DFT results

At the r2SCAN meta-GGA level, RhO(PO4) (C2/c) shows an electric field gradient (EFG) Vzz at rhodium nuclei of 5.39 ×10²¹ V/m², an EFG asymmetry parameter η at the Rh site of 0.43, an electric field gradient (EFG) Vzz at phosphorus nuclei of 0.52 ×10²¹ V/m² and an EFG asymmetry parameter η at the P site of 0.37.
At the r2SCAN+U level, TlFeIrO6 (P312) shows an electric field gradient (EFG) Vzz at thallium nuclei of 4.08 ×10²¹ V/m², an EFG asymmetry parameter η at the Tl site of 0.49, an electric field gradient (EFG) Vzz at iron nuclei of 2.01 ×10²¹ V/m², an EFG asymmetry parameter η at the Fe site of 0.23, an electric field gradient (EFG) Vzz at oxygen nuclei of 7.56 ×10²¹ V/m² and an EFG asymmetry parameter η at the O site of 0.77.
According to HSE06 hybrid DFT, Li2TlGaO4 (I-42m) has a theoretical min. direct gap of 2.59 eV, a theoretical energy gap including spin-orbit interaction of 2.60 eV and a theoretical min. direct gap (incl. SOC) of 2.60 eV.
According to r2SCAN + SOC, LiLuW2O8 (P2/c) has a spin splitting of the valence band of 0.00 meV, a spin-splitting parameter α of the valence band of 0.00 eV Å, a spin splitting of the conduction band of 0.00 meV and a conduction-band spin-splitting coefficient α of 0.00 eV Å.
At the r2SCAN meta-GGA level, RhPd2Zn5 (I4/mmm) shows a lightness in the CIE L*a*b* color space of 80, a CIELAB red-green coordinate a* of 0.00, a colour coordinate b* of 16 and a CIELAB chroma of 16.
According to r2SCAN meta-GGA, CaZn2Ga2 (I4/mmm) has an ε2^inter(0.5 eV) of 22, an ε2^inter(0.75 eV) of 18, an ε2^inter(1 eV) of 15, an ε2^inter(1.25 eV) of 10, an ε2^inter(1.5 eV) of 11 and an ε2^inter(2 eV) of 14.
According to r2SCAN+rVV10 shifted to the HSE06 gap, C24H28LiN8PrS4 (I-4) has a refractive index for 589 nm light polarised normal to the c axis of 1.83 and a refractive index for 589 nm light polarised parallel to the c-axis of 1.97.
At the r2SCAN meta-GGA level, Ti2Nb3Mo2 (C2/m) shows a lightness in the CIE L*a*b* color space of 81, a CIELAB red-green coordinate a* of 1, a colour coordinate b* of 2 and a CIELAB chroma of 2.
At the r2SCAN+rVV10 level, Rb2LaPuSe4 (P2/m) shows an electron occupation of the 4p subshell per rubidium atom of 6.0, a rubidium 4p band centre (filled states only, valence band top at zero) of -11.21 eV, an electron occupation of the 5d subshell per lanthanum atom of 1.7, an electron occupation of the 4f subshell per lanthanum atom of 0.2, a lanthanum 4f band centre (filled states only, valence band top at zero) of -1.68 eV and an electron occupation of the 6d subshell per plutonium atom of 2.0.
According to r2SCAN meta-GGA, HfPd3 (R-3m) has a Hf 5d partial density of states at the Fermi level per eV per Hf atom of 0.26 and a Pd 4d partial density of states at the Fermi level per eV per Pd atom of 0.13.
At the r2SCAN meta-GGA level, W5Mo (Cmmm) shows an electron occupation of the 5d subshell per tungsten atom of 4.9, a band center ε_5d − EF of occupied W states of -3.22 eV, an electron occupation of the 4d subshell per molybdenum atom of 5.2 and a band center ε_4d − EF of occupied Mo states of -3.12 eV.
According to r2SCAN meta-GGA, Ni3AgO (Pm-3m) has an ε2^inter(3 eV) of 12 and an ε2^inter(5 eV) of 6.2.